rhodium (Rh) in Fm-3m, [011]-oriented step edge on the (100) face, unreconstructed monolayer-high step modeled by a (7 -1 1) vicinal slab with 9.3 Å terraces, site-averaged over Rh having 8 neighbors within a radius of 3.20 Å by GGA-PBEsol → outward displacement from the bulk site (normal to the vicinal surface) -0.09 Å, mean change in its bond lengths from the bulk -1.2 %, centre of its occupied d states (relative to the Fermi level) -2.42 eV
self-trapped holes (a peroxide at charge +2) in amorphous In-Ga-Zn oxide (In:Ga:Zn = 1:3:2), on atoms within a few Å of an O site at the top of the valence band, originally bonded to Ga at 1.91 Å, Zn at 1.94 Å, In at 2.02 Å, Fermi level at the conduction band minimum, against the perfect film by r²SCAN (remark: a learned potential made the glass; not checked against measurements, and a related check on crystals missed; one site in one model; the holes would rather be in the valence band) → formation energy (charge +2) 4.06 eV
amorphous In-Ga-Zn oxide (In:Ga:Zn = 2:1:1), Ga atom (bonded to 4 O at 1.83 to 1.90 Å) (the lower in coupling of 2 such), defect-free, quenched sample 7 by r2SCAN with semicore states (remark: such values missed their lab check; a learned potential made the glass) → quadrupole coupling C_Q of ⁷¹Ga 20.2 MHz
NH3 adsorbed on GaN(0001), with NH2 on three in four of the top Ga atoms and NH3 on the rest, molecularly adsorbed at 0.95 per nm² by ωB97M-V//r2SCAN+rVV10 (remark: not checked against measurements; the slab has an unscreened polarization field) → adsorption energy (negative if bound) -0.29 eV
rhombohedral Ni3Se2 in R32, r2SCAN structure by LAK + Boltzmann transport with a constant mean free path (remark: the same calculation in r2SCAN missed its lab check) → apparent carrier density from the size of the mean Hall coefficient at 295 K 4.88 ×10²² cm⁻³, Hall mobility at 295 K per nm of mean free path 0.733 cm²/(V s)
hydroxylated MgO(111), with 13.1 bridging OH per nm², after replacing 13.1 OH per nm² by Cl, 0.92 nm² cell by HSE06//r2SCAN+rVV10 (remark: a rebuilt layer, which a real surface needn't reach) → highest occupied level of the slab's upper half (relative to vacuum) -8.21 eV
Al3Ni in Pnma, vacancy on the nickel sublattice (V_Ni) by RPBE + dilute-defect thermodynamics (remark: not checked against measurements) → effective formation energy at low temperature (stoichiometric crystal) 0.97 eV
amorphous Al2O3 with 7.2 OH per nm², reaction [C4H12NSi]* + Mo(MeCp)(CO)2(NO) → [C4H12NSi]Mo(MeCp)(CO)(NO)* + CO (Mo(MeCp)(CO)2(NO) = dicarbonyl(methylcyclopentadienyl)(nitrosyl)molybdenum) at a full inhibitor layer of bis(dimethylamino)dimethylsilane (bound by SiMe2(NMe2)2 + H* → SiC4H12N* + C2H7N; 1.8 per nm²), less one molecule per cell,, 1.11 nm² cell by optB88-vdW//r2SCAN+rVV10 (remark: not checked against measurements; an unconfirmed saddle; one patch of a glass that a learned potential made; the slab has a lower form) → transition-state energy (relative to the separated reactants) 0.86 eV, activation barrier (from the adsorbed state) 2.07 eV
silicon-I, defect pair of a substitutional aluminum dopant and the vacancy (Al_Si–V_Si), charge -2, spin 1/2, about C2h symmetry, nucleus: Si with 3 Si at 2.35 to 2.41 Å and 1 Al at 2.74 Å, with the most spin, mean of 4 alike by r2SCAN on HSE06 geometries (remark: the isotropic part lacks core polarization) → isotropic ²⁹Si hyperfine coupling a -154 MHz, axial ²⁹Si hyperfine coupling b (A∥ = a + 2b) -15.0 MHz
Ruddlesden-Popper Sr3Ti2O7 with 4 Pb for Sr in 2 formula units, lowest arrangement found, stress-free, space group P-1, the ideal Ruddlesden-Popper cell's axes a ≤ b by GGA-PBEsol (remark: the same calculation in PBEsol on the r2SCAN+rVV10 structure missed its lab check; functionals give different space groups) → optical permittivity along a 7.02, optical permittivity along b 6.41, optical permittivity along c 6.84
S diffusion along the Σ3(111)[1-10] symmetric tilt GB in fcc Cu by RPBE (remark: the same calculation in r2SCAN missed its lab check) → energy of the substitutional S above the most stable state of S there 0.00 eV, energy of the pair of substitutional S and a vacancy on Cu sites above the most stable state of S there 0.62 eV, energy of the S interstitial or interstitialcy above the most stable state of S there 1.55 eV
gas-phase dissociative ionization e⁻ + HfCpH → HfH + Cp⁺ + 2 e⁻ by ωB97M-V//ωB97X-D3(BJ) (remark: not checked against measurements; a ground state's spin is unsure; spin-contaminated; a structure keeps a stray imaginary mode) → thermochemical threshold energy at 0 K 12.86 eV
normal spinel magnesium aluminate, aluminum-site copper (Cu_Al) by r2SCAN with HSE06 band edges (remark: less sure for a partly filled d or f shell; the host's gap may be too narrow; this method missed its lab check) → transition level above valence band (+1/0) 1.19 eV, transition level below conduction band (+1/0) 5.99 eV, transition level above valence band (0/-1) 3.46 eV, transition level below conduction band (0/-1) 3.72 eV, transition level above valence band (-1/-2) 5.55 eV, transition level below conduction band (-1/-2) 1.63 eV
ionizing electron–NiCl2(AsH3) collision in the gas phase that yields the NiCl2 cation, a neutral AsH3 fragment and 2 free electrons by B2GP-PLYP-D3(BJ)//ωB97X-D3(BJ) (remark: not checked against measurements; a ground state's spin is unsure) → thermochemical threshold energy at 0 K 12.14 eV
Ge-O bond breaking by HF(aq) plus H3O⁺(aq) in GeO2 modeled as a Ge(OH)2F-OGe(OH)3 cluster, 3 additional explicit water molecules, 1 M preassociated etchant, associative pathway by PBE0-D3(BJ)/SMD//B3LYP-D4 (remark: this method missed its lab check; no saddle was found, so a constrained structure stands in for it) → Gibbs energy of the third transition state relative to the separated reactants (Ge-O breaks, 25 °C) 23.3 kJ/mol
interstitial H in amorphous In-Ga-Zn oxide (In:Ga:Zn = 10:1:1) by HSE (remark: a learned potential made the glass; not checked against measurements; in r2SCAN it would probably ionise first at some sites) → standard deviation over sites of the lowest single-hop barrier (charge -1, H moves among the metals) 0.42 eV
C adatom on Ir(211) precovered with 3.7 O atoms per nm², simulation cell of 1.09 nm² in the surface plane by optB88-vdW//rev-vdW-DF2 (remark: the same calculation in rev-vdW-DF2 missed its lab check on clean surfaces) → formation energy (against CH4(g) and H2(g)) 1.93 eV, change in adsorption energy from the clean surface (positive if weaker) 0.61 eV
the gas-phase dissociative ionization e⁻ + IrO2(OH) → IrO2 + OH⁺ + 2 e⁻ by CCSD(T)//ωB97X-D3(BJ) (remark: not checked against measurements; some of this molecule's thresholds have a large triples correction) → thermochemical threshold energy at 0 K 16.50 eV
Al3Sc in Pm-3m, I trapped at a vacancy of Sc, I next to 3 Sc and 9 Al, one Al atom moved from its own site to a site of Sc, including the vacancy's formation, I taken from HI with release of H2, removed Sc referred to the pure element by RPBE on rescaled r2SCAN geometries (remark: not checked against measurements) → solution energy (without zero-point energy) 5.27 eV, solution energy (with zero-point energy from r2SCAN) 5.28 eV
HI(a) + Cl(a) → HCl(a) + I(a) on Mo(110) by RPBE//rev-vdW-DF2 → activation barrier from the separately adsorbed reactants 0.24 eV
gas-phase dissociative ionization e⁻ + Sn(OH)(dmap) → Sn(OH)⁺ + dmap + 2 e⁻, dmap: 1-dimethylamino-2-propoxo by B2GP-PLYP-D3(BJ)//ωB97X-D3(BJ) (remark: not checked against measurements) → thermochemical threshold energy at 0 K 11.04 eV
aqueous [HfF7]³⁻, capped trigonal prismatic, singlet by B3LYP-D4/C-PCM with no outer waters → highest harmonic wavenumber 497 cm-1
rhodium aluminide (RhAl) in Pm-3m, vacancy on the aluminum sublattice (V_Al) by PBEsol + dilute-defect thermodynamics (remark: not checked against measurements) → effective formation energy at low temperature (stoichiometric crystal) 0.92 eV
amorphous In-Ga oxide (In:Ga = 3:1), O atom (bonded to 3 In; 2.98 Å from the defect) at interstitial H (charge -1; as a hydroxyl; nearest metals In at 2.5 Å, In at 2.5 Å, In at 2.8 Å, In at 3.0 Å and In at 3.1 Å) by r²SCAN (remark: such values missed their lab check; a learned potential made the glass; it may ionize in a larger cell; metals trap two of the electrons, and in HSE06 such forms are almost never as stable as charge +1; includes a lasting rearrangement of the glass) → quadrupole coupling C_Q of ¹⁷O 4.69 MHz, field-gradient asymmetry η 0.43